We ran r²SCAN ΔSCF on r²SCAN+rVV10 geometries on a surface Zr atom (bonded to 6 O, and to I of the adsorbate; 1.6 Å below the adsorbate-free surface's top heavy atom) beside intact adsorbed EtI on (-111)-oriented monoclinic ZrO2 after surface hydroxylation (4.5 × 10¹⁴ OH/cm² in bridging sites) (adsorbed at a surface density of 0.75 × 10¹⁴ per cm²) (remark: its lab check passed, but had no case like this; less sure for a transition metal in a compound) and found that its ΔE_B(Zr 3d5/2) relative to the substrate line is -0.26 eV, its Zr 3d5/2 BE shift from the substrate line (initial-state part only) is -0.31 eV and its Zr 3d5/2 final-state shift vs. the substrate line is 0.05 eV.